First-principles data

At the r2SCAN level, monoclinic iridium pernitride in P2$_1$/c, #14 shows a high-frequency dielectric constant of 16.4, an ionic dielectric constant of 0.82, an index of refraction of 4.05, a refractive index anisotropy (Δn) of 0.496, an optical reflectivity at photon energies below E$_g$ of 0.365 and an electronic polarizability volume of 5.49 Å³ per formula unit.

At the r2SCAN level, CaAl2O(BO3)2 in R-3c (remark: without LO-TO splitting) shows a highest Γ-point phonon frequency of 1284 cm⁻¹.

At the HSE06 level, cubic Sr$_6$MnO$_8$ in Fm$\bar{3}$m, #225 shows a high-frequency dielectric constant of 3.55, an index of refraction of 1.88, a refractive index anisotropy (Δn) of 0.000, an optical reflectivity at photon energies below E$_g$ of 0.094 and an electronic polarizability volume of 27.4 Å³ per formula unit.

According to PBEsol with spin–orbit coupling, SrAuAl in P213 has an electron-phonon resistivity at 300 K of 49.0 μΩ cm.